At the ωB97M-V/SMD//B3LYP-D4 level, rupture of the Si–O linkage of Si(OH)3–OSi(CH3)3 by aqueous H3PO4, as a cluster model of a silylated oxide or low-k film (3 extra explicit H2O, [etchant] = 1 M, associative pathway) (remark: this method missed its lab check) shows a Gibbs free energy of the reactant complex relative to the separated reactants at 25 °C of 17.4 kJ mol⁻¹, a free-energy difference at 25 °C (first intermediate, an adduct, minus separated reactants) of 62.3 kJ mol⁻¹, a free energy of the hydrogen-transfer transition state TS2 with respect to the isolated reactants at 25 °C of 70.5 kJ mol⁻¹, a ΔG(separated reactants → adduct Int2) at 25 °C of 53.3 kJ mol⁻¹, a TS3 free energy referenced to the free reactants (H transfer, 25 °C) of 77.6 kJ mol⁻¹ and a G(INT3, adduct) − G(separated reactants) at 25 °C of 77.4 kJ mol⁻¹.
At the DFT (r2SCAN) level, F at the Σ5 (310)[001] symmetric tilt grain boundary in bcc Ta (substituting for Ta 1.1 Å from the boundary plane, one solute atom per 1.04 nm²) (remark: this method missed its lab check; the solute relaxes over 1 Å off that site) shows a segregation energy with respect to the interstitial solute in bulk Ta (negative if bound) of -0.19 eV.
At the DFT (r2SCAN) level, an O atom (bonded to 1 Ga and 2 Zn at 1.84 to 1.92 Å) in amorphous Ga-Zn oxide (Ga:Zn = 1:1) (defect-free, quenched sample 6) (remark: such values missed their lab check; a learned potential made the glass) shows a ¹⁷O quadrupole coupling constant (C_Q) of 5.03 MHz and an electric field gradient asymmetry parameter of 0.54.
At the DFT (r2SCAN) level, Ge on Si's site with added H near the interface of nitrided SiO2 on the polar faces of 4H-SiC (Si-face 4H-SiC(0001)/nitrided SiO2 interface 1, 3.2 Å on the 4H-SiC side) (remark: one site in one model; not checked against measurements) shows a hydrogen binding energy (positive when bound, relative to the free atom) for a charge-conserving reaction at q = 0 of 0.10 eV, an energy gained on binding a free H atom with the Fermi level at the top of the 4H-SiC valence band of 1.83 eV, a H removal energy referenced to the free atom at EF = (Ec + Ev)/2 of 4H-SiC (positive if bound) of 0.53 eV and an energy cost of removing the bound H as a free atom with EF at the conduction band edge of 4H-SiC of 1.13 eV.
At the RPBE//r2SCAN+rVV10 level, the reaction SiH4(g) → SiH3* + H* (dissociative adsorption; SiH3 goes to the P atom and H to the In atom) at two top atoms that face each other across a trough (bare In and bare P) on pristine InP(110) (computational cell spanning 1.47 nm^2) (remark: r2SCAN+rVV10 missed its lab check on barriers) shows an Ea (from the adsorbed state) of 0.70 eV, a transition-state energy relative to the separated reactants of 0.80 eV, a backward energy barrier of 0.55 eV and an overall ΔE‡ (greatest rise from any state to any that follows it) of 0.80 eV.
According to r2SCAN on HSE06 geometries, the (P_Si + Y_Zr) complex in zircon (ZrSiO4) (charge +1, spin 1/2, about Cs symmetry, nucleus: P with 4 O at 1.53 to 1.54 Å, part of the defect, 5.29 Å from the atom with the most spin) (remark: the isotropic part lacks core polarization) has an A_iso(³¹P) of -0.17 MHz and an axial hyperfine parameter b of phosphorus-31 (with A∥ = a + 2b) of 0.11 MHz.
According to r2SCAN+rVV10, the band of the umbrella of CH3 bonded to Si (one mode per cell) at the reacting site after the step SiH3CH3(g) → SiH3* + CH3* (at the two atoms of one dimer (bare Si and bare Si)) on Si(001)-(2×1):H surface (termination intact outside the sites involved) (slab model with a cell area of 2.4 nm²) (remark: the product may have lower forms) has a harm. freq. of 1256 cm^-1 and a harmonic frequency with H replaced by D of 974 cm^-1.
According to hybrid DFT (HSE06), the (Mg_B + V_N) complex in cubic BN (boron nitride) (F-43m) (charge -1, spin 1/2, about Cs symmetry, nucleus: B with 3 N at 1.54 to 1.55 Å, with the most spin) (remark: in a test radical the isotropic part was over 25% off the all-electron value) has a smallest-magnitude ¹¹B A-tensor principal component of 209 MHz, a middle ¹¹B hyperfine tensor eigenvalue (ordered by magnitude) of 211 MHz, a boron-11 HFC principal value (largest in magnitude) of 327 MHz and a core contribution to A_iso(¹¹B) of -51.1 MHz.
According to DFT (r2SCAN), hexagonal SiC (silicon carbide) (P63mc) (wurtzite-type, sheared along [-12-10] on (10-10) with the remaining stresses relaxed to zero) has an interatomic distance of the most elongated Si-C neighbor pair at 0% applied shear strain of 1.882 Å, an interatomic distance of the most elongated Si-C neighbor pair at 1.4% applied shear strain of 1.887 Å, an interatomic distance of the most elongated Si-C neighbor pair at 3.5% applied shear strain of 1.895 Å, an interatomic distance of the most elongated Si-C neighbor pair at 7% applied shear strain of 1.908 Å, an interatomic distance of the most elongated Si-C neighbor pair at 10.5% applied shear strain of 1.922 Å and an interatomic distance of the most elongated Si-C neighbor pair at 14% applied shear strain of 1.936 Å.
At the r2SCAN+rVV10 level, the band of the Ga-O stretch of O bonded to two Ga and In (mixed with the In-O stretch of O bonded to two Ga and In; one mode per cell) at the reacting site after the step O-GaMe2* + H2O → O-GaMe(OH)* + CH4 (earlier: GaMe3 binds at O-H and loses Me as CH4) on a-InGaZnO4 terminated by OH at an areal density of 6.9 nm⁻² (slab model with a cell area of 1.2 nm²) (remark: such values missed their lab check in r2SCAN+rVV10; one small patch, and a learned potential made the glass; the product may have lower forms) shows a harm. freq. of 658 cm^-1 and a harmonic frequency with H replaced by D of 658 cm^-1.
According to r2SCAN molecular dynamics, the recoil ejection of Pt from the surface of bare Pt(100) slab (Pt at the very top of the surface launched straight out along the normal, 8×Pt-Pt bonds, A = 1.23 nm², T = 0 K) (remark: this method missed its lab check on differences between elements' cohesive energies) has a minimum recoil energy for ejection of 7.11 eV and a threshold recoil energy as a multiple of the removal energy without relaxation of 1.08.
According to r2SCAN + Landauer transport, N at the Σ7 (321)[-111] symmetric tilt grain boundary in bcc W (interstitial, 5.32 solute atoms per nm²) (remark: this method missed its lab check on pure metals' clean boundaries; may not be converged) has an excess specific resistance relative to the clean boundary of 0.43 fΩ m², an areal resistance of 1.60 fΩ m², a mean electron reflection probability of 57.2 % and a Landauer conductance per unit area of 0.3562 ×10¹⁵ S/m².